At the r²SCAN+rVV10 level, a vacuum-separated Hf0.5Zr0.5O2 (001) slab containing 6 cation planes and constructed from the tetragonal structure (space group P42/nmc) (indexed on a 3.6 × 3.6 × 5.2 Å cell, Hf and Zr in alternate planes, at +3% biaxial strain, bare, held to its symmetry) (remark: the same calculation in HSE06 missed its lab check; keeps its phase only while its symmetry is held; the k-mesh can miss a band edge) shows an ionization energy from the bulk VBM averaged over both surfaces of 7.78 eV.
At the one-shot HSE06 on r²SCAN+rVV10 orbitals and geometries level, a free-standing (011) film of 3 cation layers cut from non-polar orthorhombic (Pbcn) HfO2 (indexed on a 4.9 × 5.7 × 5.2 Å cell, bare) (remark: not checked against measurements; the film left that phase as it relaxed, and what it became depends on the search; the k-mesh can miss a band edge) shows an IP (average of both sides) of 8.65 eV, an electron affinity averaged over both surfaces of 3.04 eV and a calculated energy gap (counting any surface states) of 5.6 eV.
According to HSE06 on r²SCAN+rVV10 geometries, a vacuum-separated ZrO2 (001) slab containing 6 cation planes and constructed from the tetragonal structure (space group P42/nmc) (indexed in a 3.6 × 3.6 × 5.2 Å basis, double-sided HCl adsorption, 2 per side per 26 Å² cell) (remark: not checked against measurements; sensitive to the arrangement of H; the k-mesh can miss a band edge) has an IP (average of both sides) of 8.74 eV, an electron affinity averaged over both surfaces of 4.19 eV and a calculated energy gap (counting any surface states) of 4.5 eV.